Calculated properties

gaseous La(OH)3⁺, doublet, cation of: trihydroxolanthanum by ωB97X-D3(BJ) → minimum La–O distance between central atom and ligand 2.093 angstrom, longest centre–ligand distance r<sub>max</sub>(La–O) 2.261 angstrom, smallest O–La–O bond angle 59 degrees, widest angle at lanthanum between two La–O bonds 114 degrees
cyclo[C(CHCH2)CHCHCHCHCH] adsorbed on Mo(111) by optB88-vdW//rev-vdW-DF2 (remark: the same calculation in rev-vdW-DF2 missed its lab check) → E<sub>ads</sub> (negative if bound) -2.96 eV, formation energy w.r.t. CH<sub>4</sub>(g) + H<sub>2</sub>(g) 5.82 eV
AlMe2Cl adsorbed on bare β-Ga2O3(010), molecularly adsorbed at 0.73 per nm² by RPA@PBEsol//r2SCAN+rVV10 (remark: not checked against measurements; counts from the monomer, though the vapour can be largely dimers; the surface is metastable, as it has a lower form; at best metastable, as a reacted form is lower in r2SCAN+rVV10) → adsorption energy E<sub>ads</sub> (negative = exothermic) -2.74 eV
the second transition state in the aqueous cleavage of the Si-H bond of Si(BH3⁻)(SiH3)(OH)-H (a cluster model of silicon with boron) by F⁻, 3 further explicit waters, etchant at 1 mol/L, associative path; at this point: Si-H breaks and 2 H transfers by B3LYP-D4/C-PCM (remark: continuum solvation is poor at so high a charge) → distance between the central Si and the leaving H 2.362 angstrom, modulus of the imaginary frequency ω<sub>i</sub> 271 cm^-1
the reaction CH3O* → HCHO* + H* on Pt(111) by harmonic transition-state theory on optB88-vdW//rev-vdW-DF2 (remark: the same calculation in rev-vdW-DF2 missed its lab check on barriers) → log10(k<sub>f</sub>/s⁻¹) at 200 °C 11.7, log10(k<sub>f</sub>/s⁻¹) at 300 °C 11.9, log10(k<sub>f</sub>/s⁻¹) at 400 °C 12.0, log10 of the site-normalized backward rate constant in s⁻¹ at unit coverages, 300 °C 8.6
bare Cu(111) versus hydroxylated monoclinic ZrO2(-111), with 4.5 bridging OH per nm², initial uptake of HfCl4 after the inhibitor acetylacetone (enol) (100 Pa; a full layer wherever it stays), precursor at 10 Pa by transition-state theory on rev-vdW-DF2//r2SCAN+rVV10 (no better than guessing on published processes) (remark: this method missed its lab check on sticking probabilities; first steps on ideal surfaces, not a film's selectivity; the limits are for a further step that takes 1 s or no time; this approach missed its lab check on selectivity; uptake on Cu(111) may be too high; uptake on ZrO2 is rough) → lower limit of log_10[R<sub>uptake</sub>(Cu(111))/R<sub>uptake</sub>(ZrO<sub>2</sub>)] at 150 °C 2.4, lower limit of log_10[R<sub>uptake</sub>(Cu(111))/R<sub>uptake</sub>(ZrO<sub>2</sub>)] at 250 °C -0.3, lower limit of log_10[R<sub>uptake</sub>(Cu(111))/R<sub>uptake</sub>(ZrO<sub>2</sub>)] at 350 °C -2.1, upper end of the range of log10(rate on Cu(111) / rate on ZrO<sub>2</sub>) for uptake at 150 °C 11.2, upper end of the range of log10(rate on Cu(111) / rate on ZrO<sub>2</sub>) for uptake at 250 °C 9.9, upper end of the range of log10(rate on Cu(111) / rate on ZrO<sub>2</sub>) for uptake at 350 °C 8.9
complexation of aqueous WO<sub>2</sub>(OH)<sub>2</sub>(H<sub>2</sub>O)<sub>2</sub> by C<sub>6</sub>H<sub>6</sub>O<sub>3</sub> to form WO<sub>2</sub>(C<sub>6</sub>H<sub>5</sub>O<sub>3</sub>)(OH)(H<sub>2</sub>O) plus 2 H<sub>2</sub>O, ligand, in any protonation state: maltolate by PBE0-D3(BJ)/SMD//B3LYP-D4 with 12 explicit outer waters (remark: not checked against measurements, and ωB97M-V/SMD's mean absolute error on binding constants is 1.8 log units) → log K at 25 °C 7.9
the reaction SiHI2* → SiI2* + H* on Si-terminated C54-TiSi2(111) by rev-vdW-DF2 (remark: this method missed its lab check) → forward barrier E<sub>a</sub>,fwd, referenced to the adsorbed reactant 0.31 eV
amorphous In-Ga-Zn-O (In:Ga:Zn = 1:1:2), Zn atom (bonded to 4 O; 3.81 Å from the defect) at an O vacancy holding one H (charge -1; as H on metal; the missing O was bonded to 1 In and 2 Zn; nearest metals Zn at 1.9 Å, Zn at 2.3 Å, Zn at 2.9 Å, In at 2.9 Å and Zn at 3.3 Å) by DFT (r2SCAN) (remark: such values missed their lab check; a learned potential made the glass; it may ionize in a larger cell; metals trap two of the electrons, and in HSE06 such forms are almost never as stable as charge +1; includes a lasting rearrangement of the glass; the sign means little, as η is near 1) → zinc-67 quadrupolar coupling C_Q 19.8 MHz, quadrupole asymmetry parameter η 0.93
NaCl-type AlN with Yb substituting 8.33% of the cations, fully relaxed, single Al<sub>44</sub>Yb<sub>4</sub>N<sub>48</sub> SQS by r2SCAN+rVV10 (remark: this method missed its lab check) → energy relative to the wurtzite phase 314.7 meV per formula unit
In adsorbed on free-standing single-layer 2H-MoS<sub>2</sub> by r2SCAN+rVV10 (remark: depends on the cell's size; a carrier spreads over the cell; not checked against measurements) → binding energy of the free neutral atom to the sheet (positive if bound) 1.50 eV
dissociative (e,2e) reaction of gas-phase MoF<sub>3</sub>Cl leading to neutral MoF<sub>3</sub> and the Cl⁺ ion by PBE0-D3(BJ)//ωB97X-D3(BJ) (remark: not checked against measurements) → thermodynamic energy threshold E<sub>thr</sub> at 0 K 16.29 eV
surface reaction HCHO(ads) → CH<sub>2</sub>(ads) + O(ads) on the Mo/N-terminated (001) plane of β-Mo<sub>2</sub>N by rev-vdW-DF2 → stretched C-O bond length in the TS geometry (bond breaking) 2.02 angstrom, magnitude of the TS imaginary frequency with the slab atoms held fixed 399 cm^-1, transition-state net Bader charge of the adsorbate -1.16 e, ZPVE correction to the forward barrier height -0.04 eV
an adlayer of Cp on Al-terminated θ-CuAl2(001), 1.83 nm² cell by r2SCAN+rVV10//rev-vdW-DF2 (remark: not checked against measurements; the surface itself rearranges) → mean formation energy per adsorbate at 4.4 per nm², against CH<sub>4</sub>(g) and H<sub>2</sub>(g) 6.22 eV, mean formation energy per adsorbate at 4.9 per nm², against CH<sub>4</sub>(g) and H<sub>2</sub>(g) 6.47 eV, mean formation energy per adsorbate at 5.5 per nm², against CH<sub>4</sub>(g) and H<sub>2</sub>(g) 6.74 eV
the gas-phase dissociative ionization e⁻ + AlH2Cl → AlHCl⁺ + H + 2 e⁻ by ωB97M-V//ωB97X-D3(BJ) (remark: not checked against measurements) → thermodynamic energy threshold E<sub>thr</sub> at 0 K 10.92 eV
a Si dangling bond (backed by three N) near the interface of Si3N4 on the polar faces of Al0.25Ga0.75N, 5.1 Å into the amorphous Si3N4 from interface 2, the N face, (000-1), of Al0.25Ga0.75N against Si3N4, total charge 0, reaction: Si• + HF → Si-F + H by RPBE (remark: one path at one site in one model; not checked against measurements) → E<sub>FS</sub> − E(DB⁰) − E(HF, gas) 0.29 eV, ΔE(∞), reactants and products each at infinite separation -0.08 eV
diamond-cubic Ge (Fd-3m), B migration by the interstitial mechanism, path: the lowest for long-range travel, charge +1 by DFT-PBEsol → activation energy for migration 0.50 eV
isolated system of one neutral phosphorus atom and one neutral lead atom, lowest electronic state found, relative to the separated-atom limit by scalar-relativistic MP2 (remark: not checked against measurements; lacks spin-orbit coupling, which matters here) → V(r = 1.6 Å) 9.685 eV, V(r = 1.8 Å) 2.044 eV, V(r = 2 Å) -1.145 eV, V(r = 2.2 Å) -2.176 eV
an isolated pair of neutral Mg and Al atoms, lowest electronic state found, head-on collision, by centre-of-mass energy by scalar-relativistic LDA (remark: not checked against measurements) → classical turning point at 1000 eV 0.3549 angstrom, classical turning point at 3000 eV 0.2183 angstrom
tetragonal (P42/nmc) HfO2 with Ti on 3.12% of the cation sites, stress-free, one quasi-random Hf31TiO64 cell by DFT-PBEsol (remark: the same calculation in r2SCAN+rVV10 missed its lab check) → E − E_Pca2_1 67.8 meV per formula unit
gaseous InF2Cl, name: chlorodifluoroindium by binary-encounter-Bethe (BEB) theory on Hartree-Fock orbitals with an ωB97M-V threshold (remark: not checked against measurements) → 200 eV total electron ionisation (EI) cross-section 7.07 Å², 500 eV total electron ionisation (EI) cross-section 4.60 Å², 1000 eV total electron ionisation (EI) cross-section 2.92 Å²
the gas-phase dissociative ionization e⁻ + LaCl2(NHMe) → LaCl2 + NHMe⁺ (rearranged) + 2 e⁻ by CCSD(T)//ωB97X-D3(BJ) (remark: not checked against measurements) → thermodynamic energy threshold E<sub>thr</sub> at 0 K 9.94 eV
polar dissociation of an isolated MoCl(CO)<sub>5</sub> molecule to MoCl(CO)<sub>4</sub>⁻ and CO⁺ by electron impact by PBE0-D3(BJ)//ωB97X-D3(BJ) (remark: not checked against measurements) → thermodynamic energy threshold E<sub>thr</sub> at 0 K 11.67 eV
gaseous Zr(CH2SiMe3)Cl3, name: trichloro(trimethylsilylmethyl)zirconium by ωB97X-D3(BJ) → Hirshfeld partial charge on zirconium 0.64 e, Hirshfeld charge on the trimethylsilylmethyl ligand -0.09 e, per-atom Cl Hirshfeld charge -0.18 e